| Formula | Symmetry | Case | Functional | Remark | Result |
|---|---|---|---|---|---|
| CuPd (B₂) at palladium richness 1 | - | - | Our DFT code (PBE, five facets) | - | share of {100} facets 8.83 %; share of the leading facets 63.1 %; spread of the work function 133 meV; mean surface stress 1.40 N/m |
| Si: silicon with 2 Pd and 1 H added, in charge state −1, structure 4a9ee9 | - | - | Our DFT code (PBEsol) | - | energy from the start 0.09 eV |
| GeSiTe2 | P21/m | - | the learned potential PET-MAD, at its own relaxed structure and not DFT's | - | volume in a learned potential, at its own relaxed structure 28.88 Å³ per atom; formation energy in a learned potential, at its own relaxed structures 0.128 eV per atom; energy above rivals in a learned potential, at its own relaxed structures 223 meV per atom |
| cubic Ca₂NiCu(1 1 1) slab | Fm-3m | spin-restricted | r2SCAN | - | surface energy 0.50 J/m2 |
| cubic Rh₃In₃Sn₄ | Im-3m | - | r2SCAN | - | volume 20.8 Å³/atom |
| ZnO doped to 10^18 cm⁻³ with lithium, grown at 800 °C in 10^0 bar of hydrogen with the anion chemical potential a fraction 0.8 of the way from the anion-poor to the anion-rich limit, and subsequently annealed at 600 °C | - | - | VASP (PBEsol with hybrid band edges) | hydrogen from H2 or its compound with the anion, whichever gives it the lower chemical potential | acceptor level 0.400 eV |
| triclinic Cu₈Sn₂Se₂S₇ | P1 | - | r2SCAN | - | magnetic moment 0.00 μB/atom |
| orthorhombic Ba₂CuO₂I | Pmmn | gap: HSE06, wavelength: 589, thickness: 500 | r2SCAN+rVV10 with independent particles and HSE06's gap | - | electronic permittivity by independent particles 3.53 |
| tetragonal Sr₂MnFeO₆ | P4/mmm | - | r2SCAN+U | - | formation energy -2.37 eV/atom |
| tetragonal BaPt₂Ag₂ | I4/mmm | - | PBE | - | density 10.73 g/cm³; energy above competing phases 142 meV/atom; cohesive energy 3.92 eV/atom; states at Fermi level 0.26 per eV per atom |
| Cs3As5O9 | P31m | - | r2SCAN | - | density 3.95 g/cm³; energy above competing phases -24 meV/atom; cohesive energy 4.01 eV/atom |
| GaN: GaN with 2 C and 1 Si added, and 1 Ga and 1 N removed, in charge state +2, structure 1a5408 | - | - | Our DFT code (PBEsol) | - | energy from the start -0.72 eV |
| orthorhombic PdRhTe₂ | Pmma | - | r2SCAN | - | formation energy -0.35 eV/atom |
| RhInSn | Fmmm | - | r2SCAN | - | density 9.42 g/cm³; energy above competing phases 33 meV/atom; cohesive energy 4.09 eV/atom; states at Fermi level 0.38 per eV per atom |
| rhombohedral LaHfN₂(10-14) slab | R-3m | - | RPBE | - | adsorption energy of O by RPBE -1.24 eV; adsorption energy of CH3 by RPBE 0.48 eV; adsorption energy of O less that of CH3 by RPBE -1.72 eV |
| AlN with the Li–O pair defect | - | - | VASP (PBE+U) | - | level above the valence edge 1.341 eV; barrier to hole capture 0.220 eV; DLTS peak temperature 578 K |